CrFe3O6 [R3] was studied in revPBE, where its net magnetic moment equals 0.20 μB per atom.

TiFeSb [F-43m] was studied in DFT (PBEsol), where its elastic Debye temperature equals 339.0 K.

Within DFT (PBE), monoclinic Ga₄PAsSb₂ [Cm] (-3% biaxial strain in the (001) plane) is found to have a calculated band gap of 0.00 eV.

Within r2SCAN meta-GGA, monoclinic Hf₃Zr₄N₇ [C2/m] is found to have a shortest distance from Hf to its first shell of neighbours of 2.202 Å and a longest distance from Hf to its first shell of neighbours of 2.278 Å.